Q: What does r2SCAN meta-GGA give for ScAlB4 (space group Pbam)?
A: The (ρλ)_max (worst transport axis) is 32.4 ×10⁻¹⁶ Ω m².

Task: estimate the r2SCAN meta-GGA result for Ni1 Pt2 Rh1 (space group I4/mmm).
Answer: (ρλ)_max (worst transport axis) 9.77 ×10⁻¹⁶ Ω m² and spin polarization of the current -7 %

Task: estimate the r2SCAN meta-GGA result for Au3 Ca3 Ga8 (space group C2/m).
Answer: (ρλ)_max (worst transport axis) 27.8 ×10⁻¹⁶ Ω m²

Task: estimate the r2SCAN meta-GGA result for Ag2 Eu1 In1 S4 (space group I-42m).
Answer: (ρλ)_max (worst transport axis) 120 ×10⁻¹⁶ Ω m² and spin polarization of the current -28 %

Q: What does r2SCAN meta-GGA give for Al7 Cu5 Sc1 (space group Imm2)?
A: The (ρλ)_max (worst transport axis) is 24.1 ×10⁻¹⁶ Ω m².

Task: estimate the r2SCAN meta-GGA result for Au3 In2 Sn2 (space group C2/m).
Answer: (ρλ)_max (worst transport axis) 18.8 ×10⁻¹⁶ Ω m²

Q: What does r2SCAN meta-GGA give for MoAl2 (space group Cmcm)?
A: The (ρλ)_max (worst transport axis) is 46.6 ×10⁻¹⁶ Ω m².

Q: What does r2SCAN meta-GGA give for Nb7 O9 Sr1 (space group P4/mmm)?
A: The (ρλ)_max (worst transport axis) is 69.6 ×10⁻¹⁶ Ω m².

Task: estimate the r2SCAN meta-GGA result for B1 Bi2 Sc4 (space group I4/mmm).
Answer: (ρλ)_max (worst transport axis) 29.8 ×10⁻¹⁶ Ω m²

Task: estimate the r2SCAN meta-GGA result for Mn1 Nb2 Rh3 (space group Cmmm).
Answer: (ρλ)_max (worst transport axis) 14.4 ×10⁻¹⁶ Ω m² and spin polarization of the current -34 %

Task: estimate the r2SCAN meta-GGA result for SrGaGe (space group P-6m2).
Answer: (ρλ)_max (worst transport axis) 34.5 ×10⁻¹⁶ Ω m²

Q: What does r2SCAN meta-GGA give for Au1 Cd2 La1 Pt1 (space group I4mm)?
A: The (ρλ)_max (worst transport axis) is 16.0 ×10⁻¹⁶ Ω m².

Q: What does r2SCAN meta-GGA give for CeNiSn (space group Pnma)?
A: The (ρλ)_max (worst transport axis) is 42.4 ×10⁻¹⁶ Ω m².

Q: What does r2SCAN meta-GGA give for Al2 La3 Sn4 (space group C2/m)?
A: The (ρλ)_max (worst transport axis) is 29.6 ×10⁻¹⁶ Ω m².

Task: estimate the r2SCAN meta-GGA result for In6 Ir1 Sr2 (space group P-3m1).
Answer: (ρλ)_max (worst transport axis) 24.2 ×10⁻¹⁶ Ω m²

Q: What does r2SCAN meta-GGA give for Mn3FeIr12 (space group P4/mmm)?
A: The (ρλ)_max (worst transport axis) is 11.5 ×10⁻¹⁶ Ω m² and the spin polarization of the current is -10 %.

Task: estimate the r2SCAN meta-GGA result for Au2 Ca8 Rh1 (space group C2/m).
Answer: (ρλ)_max (worst transport axis) 28.6 ×10⁻¹⁶ Ω m²

Q: What does r2SCAN meta-GGA give for Cu1 Pt9 Y2 (space group P4/mmm)?
A: The (ρλ)_max (worst transport axis) is 21.6 ×10⁻¹⁶ Ω m².

Q: What does r2SCAN meta-GGA give for Ba2 Ga7 Rh1 (space group P-4m2)?
A: The (ρλ)_max (worst transport axis) is 39.0 ×10⁻¹⁶ Ω m².

Task: estimate the r2SCAN meta-GGA result for Ga1 Sn2 Y8 (space group C2/m).
Answer: (ρλ)_max (worst transport axis) 45.2 ×10⁻¹⁶ Ω m² and spin polarization of the current 4 %

Task: estimate the r2SCAN meta-GGA result for Ca1 Ga2 Ir1 Rh1 (space group P4/nmm).
Answer: (ρλ)_max (worst transport axis) 34.8 ×10⁻¹⁶ Ω m²

Task: estimate the r2SCAN meta-GGA result for Nd1 Sc1 Si1 (space group I4/mmm).
Answer: (ρλ)_max (worst transport axis) 65.1 ×10⁻¹⁶ Ω m² and spin polarization of the current 59 %

Q: What does r2SCAN meta-GGA give for Au1 Hf1 Zn1 (space group P63/mmc)?
A: The (ρλ)_max (worst transport axis) is 18.4 ×10⁻¹⁶ Ω m².

Q: What does r2SCAN+rVV10 give for La3 Si1 Te2 (space group Immm)?
A: The (ρλ)_max (worst transport axis) is 32.6 ×10⁻¹⁶ Ω m².

Task: estimate the r2SCAN meta-GGA result for ErFe4B (space group P6/mmm).
Answer: (ρλ)_max (worst transport axis) 23.6 ×10⁻¹⁶ Ω m² and spin polarization of the current 56 %

Q: What does r2SCAN meta-GGA give for InGa2 (space group Cmmm)?
A: The (ρλ)_max (worst transport axis) is 8.67 ×10⁻¹⁶ Ω m².

Q: What does r2SCAN+rVV10 give for Se1 Y3 (space group R-3m)?
A: The (ρλ)_max (worst transport axis) is 61.6 ×10⁻¹⁶ Ω m².

Q: What does r2SCAN meta-GGA give for Al1 Pt1 Sc1 Si1 (space group C2/m)?
A: The (ρλ)_max (worst transport axis) is 29.2 ×10⁻¹⁶ Ω m².

Q: What does r2SCAN meta-GGA give for Cu2Au5Ga (space group I4/mmm)?
A: The (ρλ)_max (worst transport axis) is 11.6 ×10⁻¹⁶ Ω m².

Task: estimate the r2SCAN meta-GGA result for Bi2 Sn1 Zr6 (space group P-62m).
Answer: (ρλ)_max (worst transport axis) 62.0 ×10⁻¹⁶ Ω m²

Q: What does r2SCAN meta-GGA give for Ni2 Si2 Sr1 (space group Cmcm)?
A: The (ρλ)_max (worst transport axis) is 19.5 ×10⁻¹⁶ Ω m².

Q: What does r2SCAN meta-GGA give for Al1 Au2 La1 (space group R-3m)?
A: The (ρλ)_max (worst transport axis) is 24.2 ×10⁻¹⁶ Ω m².